rhombohedral InGaAl₂O₆ (R3, #146) / MACE-MPA-0+D3(BJ) (machine-learned potential) / average volume per atom 9.9 Å³ per atom
HfZrO4 (Pc), -0.8% biaxial strain in the (001) plane / r2SCAN / hole effective mass mh* harmonically averaged over directions 1.927 mₑ / energy difference ΔE with respect to the unstrained lattice 2.203 meV per atom / mean biaxial stress (tension positive) -3.590 GPa